First-principles data

| compound | symmetry | method | remark | result |
|---|---|---|---|---|
| In<sub>4</sub>Br<sub>7</sub> | C2/c | r2SCAN+rVV10 | - | mean net atomic charge of In from Bader analysis 1.03 e; mean net atomic charge of Br from Bader analysis -0.59 e |
| VCrMn | P4mm | r2SCAN | - | heat of formation -0.12 eV per atom |
| Ni6In2N | P4/mmm | r2SCAN | - | mean net atomic charge of Ni from Bader analysis 0.04 e; mean net atomic charge of In from Bader analysis 0.50 e; mean net atomic charge of N from Bader analysis -1.23 e |
| Ta<sub>4</sub>AlC<sub>2</sub>S | P-6m2 | r2SCAN | - | Ta 5d orbital occupancy per atom 4.0; tantalum 5d band centre (filled states only, Fermi level at zero) -4.09 eV; Al 3p orbital occupancy per atom 2.2; aluminum 3p band centre (filled states only, Fermi level at zero) -3.44 eV; C 2p orbital occupancy per atom 3.3; carbon 2p band centre (filled states only, Fermi level at zero) -5.57 eV |
| LaPt<sub>4</sub>Ga | Cmmm | r2SCAN | - | mean net atomic charge of La from Bader analysis 1.74 e; mean net atomic charge of Pt from Bader analysis -0.62 e; mean net atomic charge of Ga from Bader analysis 0.72 e |
| Mg<sub>3</sub>ZnGa<sub>3</sub>Ge<sub>2</sub> | P-62m | r2SCAN | metallic, and in good metals electrons carry most of the heat | Pugh ratio (K/G) 3.46; v<sub>l</sub> 4.24 km s⁻¹; v<sub>t</sub> 1.94 km s⁻¹; average sound velocity 2.18 km s⁻¹; Θ<sub>D</sub> 248 K; minimum lattice thermal conductivity 0.65 W/(m K) |
| YPt2Si | Cmcm | r2SCAN | - | ε<sub>2</sub> at 0.5 eV excluding the intraband (Drude) term 16; ε<sub>2</sub> at 0.75 eV excluding the intraband (Drude) term 14; ε<sub>2</sub> at 1 eV excluding the intraband (Drude) term 14; ε<sub>2</sub> at 1.25 eV excluding the intraband (Drude) term 18; ε<sub>2</sub> at 1.5 eV excluding the intraband (Drude) term 18; ε<sub>2</sub> at 2 eV excluding the intraband (Drude) term 17 |
| Li<sub>3</sub>Nb<sub>4</sub>O<sub>12</sub> | P1 | r2SCAN | - | Pugh ratio (K/G) 1.64; v<sub>l</sub> 6.25 km s⁻¹; v<sub>t</sub> 3.63 km s⁻¹; average sound velocity 4.02 km s⁻¹; Θ<sub>D</sub> 533 K; minimum lattice thermal conductivity 1.5 W/(m K) |
| Zr<sub>3</sub>AgGa<sub>3</sub> | C2/m | r2SCAN | - | NN Ga–Ga separation 2.42 Å; nearest-neighbour Ag–Ga distance 2.50 Å; nearest-neighbour Zr–Ga distance 2.80 Å |
| La<sub>2</sub>ZnMnO<sub>6</sub> | R-3 | r2SCAN+U | - | in-plane electron effective mass m*<sub>ab</sub> 1.2 m0; electron effective mass along [001] 2.3 m0 |
| Sc<sub>4</sub>SiC<sub>2</sub>Sb | P-6m2 | r2SCAN | - | product of resistivity and electron mean free path along the least favourable axis 213 ×10⁻¹⁶ Ω m² |
| Gd<sub>2</sub>Si<sub>2</sub>O<sub>7</sub> | P2<sub>1</sub>/c | r2SCAN | - | C<sub>44</sub> 59.5 GPa; C<sub>55</sub> 84.0 GPa; C<sub>66</sub> 78.5 GPa; C<sub>15</sub> -9.1 GPa; C<sub>25</sub> -18.9 GPa; C<sub>35</sub> 34.9 GPa |
| CoNi<sub>2</sub>Pt | Cm | r2SCAN | - | modulus of the Co atomic spin moment with SO coupling 2.06 Bohr magnetons; modulus of the Ni atomic spin moment with SO coupling 0.82 Bohr magnetons; modulus of the Pt atomic spin moment with SO coupling 0.34 Bohr magnetons; net spin magnetisation including spin-orbit coupling 3.73 μB per formula unit |
| TiBe2 | Fd-3m | r2SCAN | - | mean atomic volume 11.1 Å³/atom |
| Tl2Sc2ZrSe6 | C2/m | r2SCAN+rVV10 | - | ⟨V<sub>Bader</sub>⟩(Tl) 30.6 Å^3; ⟨V<sub>Bader</sub>⟩(Sc) 10.7 Å^3; ⟨V<sub>Bader</sub>⟩(Zr) 13.4 Å^3; ⟨V<sub>Bader</sub>⟩(Se) 33.2 Å^3 |
| Ba2CoSbO6 | I4/mmm | HSE06 | - | theoretical min. direct gap 2.79 eV; theoretical band-gap energy (incl. SOC) 2.76 eV |